DFT results

1. aqueous [In(C6H5O7)(OH)(H2O)2]⁻, distorted octahedral, singlet, ligand bound by 1 alcohol OH and 2 carboxyl O, protonated at coordinated alcohol O; ligand, in any protonation state: citrate: B3LYP-D4/C-PCM with no outer waters shortest distance from In to a coordinated carboxyl O atom 2.174 angstrom, maximum In–O(carboxyl) bond distance 2.185 angstrom, bond length from In to the ligand's alcohol OH 2.218 Å, In–O(hydroxide) bond distance 2.048 angstrom, r_min(In–O_water) 2.270 angstrom, longest In–O(aqua) distance 2.294 angstrom